Computed values

Task: estimate the r²SCAN result for RhPdNb6 (Pm-3).
Answer: bulk modulus 205 GPa

Task: estimate the PBEsol result for Cu2SrSiS4 (I-42m).
Answer: lowest optical phonon at the zone centre (negative if imaginary) 60.70 cm⁻¹, mean electronic relative permittivity 7.426 and long-wavelength refractive index (mean over directions) 2.725

Q: What does r²SCAN give for ordered AlP0.5Sb0.5 (P3m1) (uniaxial [11-20] strain of -3%) (remark: without LO-TO splitting)?
A: The highest zone-center phonon is 422 cm⁻¹.

Q: What does PBEsol give for TiCu2Ni2 (I4/mmm)?
A: The lowest optical phonon at the zone centre (negative if imaginary) is 140.4 cm⁻¹.

Measurements on AgMn3N (Pm-3m) find an ordered moment of 3.1 μB (for Mn).
Task: estimate the r²SCAN result for antiperovskite AgMn3N (Pm-3m) (remark: not the ground state).
Answer: density of states within about 0.2 eV of the Fermi level 0.245 states/eV per atom, spin polarisation near the Fermi level -21.09 % and largest spin moment on one atom 3.473 μB

Q: What does HSE06 give for CdZnSrF6 (P312)?
A: The formation energy is -2.94 eV per atom.

Task: estimate the MN15-L result for WHf3Se5Te3 (P3m1).
Answer: density of states within about 0.4 eV of the Fermi level 0.291 states/eV per atom

Q: What does PBEsol give for MgZnTe2 (P-4m2) (remark: without LO-TO splitting)?
A: The highest zone-center phonon is 298 cm⁻¹.

Task: estimate the HSE06 result for ZnInAl (P4/nmm) (remark: without LO-TO splitting).
Answer: highest zone-center phonon 250 cm⁻¹

Task: estimate the vdW-DF2 result for NbTaIn2O8 (P2) (+1.5% biaxial strain in (010), no Poisson relaxation).
Answer: calculated band gap 3.14 eV

Q: What does Stillinger-Weber (force field) give for ZnHgCdS3 (Imm2)?
A: The bulk modulus is 72 GPa.

Q: What does LDA give for TiCu4Te4 (I-42m) (uniaxial [110] strain of -0.75%)?
A: The calculated smallest direct gap is 1.156 eV.